crystal  space group  case  method  remark  surface energy per unit area [J/m^2]  experimental value
Au-Cu-Al compound Au$_{7}$CuAl$_{2}$  I4/mmm, No. 139  (100) slab, 4.1 Å thick  SG4  doubtful: it includes the strain energy of another functional's geometry  1.14  -
LiMoOsAl  F-43m  (110) surface, 6.4 Å film  MS-PBEl  doubtful: it includes the strain energy of another functional's geometry  2.48  -
Sc-Cu-Sn compound Sc$_{2}$Cu$_{2}$Sn  Cmmm, No. 65  (110) slab, 7.9 Å thick  DFT-PBEsol  -  1.63  -
V-W-Mo compound VW$_{8}$Mo$_{4}$  R$\bar{3}$m, No. 166  (10$\bar{1}$1) slab, 3.8 Å thick  DFT-HSE06  doubtful: it includes the strain energy of another functional's geometry  3.74  -
Hf-Au-Zn compound HfAu$_{5}$Zn$_{4}$  P4/mmm, No. 123  (110) slab, 6.6 Å thick  DFT-HSE06  doubtful: it includes the strain energy of another functional's geometry  1.03  -
La$_{3}$Sb$_{2}$S(10$\bar{1}$0) surface  P$\bar{3}$m1, No. 164  7.7 Å thick  DFT-PBEsol  -  1.28  -
IrRh4  R-3m  (10-11) surface, 6.9 Å film  DFT-HSE06  doubtful: it includes the strain energy of another functional's geometry  2.67  -
scheelite-type BaMoO4  I41/a  (001) surface, 6.3 Å film  r²SCAN+rVV10  -  0.54  -
Al$_{5}$P$_{3}$As$_{2}$(100) surface  C2, No. 5  4.4 Å thick  PET-MAD-S 1.6 (machine-learned potential)  -  1.34  -
TaVMoC$_{2}$ (tantalum vanadium molybdenum carbide)  R3m, No. 160  (11$\bar{2}$0) slab, 6.0 Å thick  DFT-r2SCAN  -  3.21  -
RhPdAs  P-62m  (10-10) surface, 22.3 Å film  DFT-r2SCAN  -  1.47  -
CdS (cadmium sulfide)  R3m, No. 160  (11$\bar{2}$0) slab, 10.3 Å thick  GAM  doubtful: it includes the strain energy of another functional's geometry  0.38  -
Mg-La-Y compound MgLa$_{2}$Y  I$\bar{4}$m2, No. 119  (100) slab, 4.9 Å thick  vdW-DF-cx  doubtful: it includes the strain energy of another functional's geometry  1.04  -
Ba$_{2}$PtSi (barium platinum silicide)  R3m, No. 160  (11$\bar{2}$0) slab, 6.5 Å thick  BEEF-vdW  doubtful: it includes the strain energy of another functional's geometry  0.52  -
Ni-Mn-Ga compound Ni$_{2}$MnGa  I4/mmm, No. 139  (100) slab, 7.5 Å thick  DFT-PBEsol  -  2.10  -
InAl$_{3}$P$_{2}$Sb$_{2}$(11$\bar{2}$0) surface  P3m1, No. 156  10.4 Å thick  DFT (LDA)  doubtful: it includes the strain energy of another functional's geometry  0.63  -
MgLaCu2Ga2  P-3m1  (11-20) surface, 8.5 Å film  BLYP  doubtful: it includes the strain energy of another functional's geometry  0.88  -
Sc-Ir-Co compound Sc$_{2}$IrCo  Fm$\bar{3}$m, No. 225  (110) slab, 8.9 Å thick  PET-OMat-S (machine-learned potential)  -  1.67  -
Ag(311) surface  -  12.2 Å thick  PBEsol+D3(BJ)  doubtful: it includes the strain energy of another functional's geometry  1.80  Ag (Fm-3m): mean surface energy = 1.14 J/m² (crystal-vapour)
MgCu$_{2}$In$_{2}$S$_{5}$ (magnesium copper indium sulfide)  Cm, No. 8  (010) slab, 7.9 Å thick  DFT-PBEsol  -  0.53  -
In$_{5}$S$_{7}$ (indium sulfide)  C2/m, No. 12  (110) slab, 3.6 Å thick  DFT-PBEsol  -  0.37  -
Pd-Au-Ag compound Pd$_{6}$Au$_{2}$Ag  C2/m, No. 12  (100) slab, 8.4 Å thick  SevenNet-l3i5 (machine-learned potential)  -  1.36  -
LaYAuZn  P4mm  (110) surface, 5.1 Å film  PET-MAD-S 1.6 (machine-learned potential)  -  0.92  -
Mg$_{2}$CdZn$_{2}$Se$_{5}$ (magnesium cadmium zinc selenide)  Imm2, No. 44  (100) slab, 8.2 Å thick  DFT-PBEsol  -  0.41  -
Sn$_{3}$AsTe$_{2}$(001) surface  C2/m, No. 12  19.7 Å thick  r²SCAN+rVV10  doubtful: it includes the strain energy of another functional's geometry  0.37  -
V-W-Fe compound V$_{2}$WFe  Fm$\bar{3}$m, No. 225  (110) slab, 8.3 Å thick  HSE12  doubtful: it includes the strain energy of another functional's geometry  3.57  -
Ta$_{4}$Ga$_{2}$N (tantalum gallium nitride)  Pbam, No. 55  (010) slab, 14.7 Å thick  DFT-PBEsol  -  2.94  -
V-Ni-Ga compound VNiGa  I4mm, No. 107  (110) slab, 7.5 Å thick  DFT-PBEsol  -  2.04  -
Pd$_{4}$Te (palladium telluride)  P$\bar{4}$2$_{1}$c, No. 114  (110) slab, 7.6 Å thick  DFT-PBEsol  -  1.31  -
Mn2Ni4Zn3  C2/m  (100) surface, 11.2 Å film  PET-OMat-S (machine-learned potential)  -  1.79  -
Y-Co-Ga compound Y$_{4}$Co$_{4}$Ga  C2/m, No. 12  (010) slab, 4.0 Å thick  DFT-PBEsol  -  1.44  -
Pt-Pd compound Pt$_{2}$Pd$_{7}$  P$\bar{3}$1m, No. 162  (11$\bar{2}$0) slab, 7.1 Å thick  DFT-HSE06  doubtful: it includes the strain energy of another functional's geometry  1.62  -